Computed values

formula  symmetry  functional  result
TlMnIO$_{6}$  P312  r²SCAN shifted to the HSE06 gap  refractive index in the long-wavelength limit 2.11; ion-clamped dielectric constant 4.46; RI at 589 nm 2.22; long-wavelength refractive-index anisotropy 0.094; double refraction for 589 nm light 0.103; threshold energy for direct absorption of 1 per micrometer 3.21 eV
CoGaV$_{3}$Se$_{8}$  R3m  r²SCAN shifted to the HSE06 gap  refractive index in the long-wavelength limit 3.49; ion-clamped dielectric constant 12.2; RI at 589 nm 3.97; long-wavelength refractive-index anisotropy 0.103; double refraction for 589 nm light 0.065; threshold energy for direct absorption of 1 per micrometer 1.36 eV
CaAg(SO$_{4}$)$_{2}$  P-1  r²SCAN shifted to the HSE06 gap  refractive index in the long-wavelength limit 1.89; ion-clamped dielectric constant 3.59; RI at 589 nm 2.53; long-wavelength refractive-index anisotropy 0.461; double refraction for 589 nm light 1.727; threshold energy for direct absorption of 1 per micrometer 2.21 eV
Bi$_{2}$Cu(SeO$_{3}$)$_{4}$  P2$_{1}$/c  r²SCAN shifted to the HSE06 gap  refractive index in the long-wavelength limit 1.93; ion-clamped dielectric constant 3.73; RI at 589 nm 1.97; long-wavelength refractive-index anisotropy 0.043; double refraction for 589 nm light 0.047; reciprocal dispersive power 36
Gd$_{2}$CrSbO$_{7}$  Imma  r²SCAN+U shifted to the HSE06 gap  refractive index in the long-wavelength limit 2.02; ion-clamped dielectric constant 4.10; RI at 589 nm 2.06; long-wavelength refractive-index anisotropy 0.040; double refraction for 589 nm light 0.045; reciprocal dispersive power 38
BiZrNbO$_{6}$  P-31c  r²SCAN shifted to the HSE06 gap+SOC  refractive index in the long-wavelength limit 2.33; ion-clamped dielectric constant 5.44; RI at 589 nm 2.45; long-wavelength refractive-index anisotropy 0.068; double refraction for 589 nm light 0.061; reciprocal dispersive power 15
Cs$_{2}$TlLuF$_{6}$  Fm-3m  r²SCAN shifted to the HSE06 gap+SOC  refractive index in the long-wavelength limit 1.59; ion-clamped dielectric constant 2.54; RI at 589 nm 1.61; reciprocal dispersive power 44; threshold energy for direct absorption of 1 per micrometer 5.74 eV; calculated absorption edge offset above E$_{g}$ 0.10 eV
C$_{2}$H$_{6}$O$_{6}$Zn  P2$_{1}$/c  r²SCAN+rVV10 shifted to the HSE06 gap  refractive index in the long-wavelength limit 1.55; ion-clamped dielectric constant 2.40; RI at 589 nm 1.56; long-wavelength refractive-index anisotropy 0.074; double refraction for 589 nm light 0.079; reciprocal dispersive power 65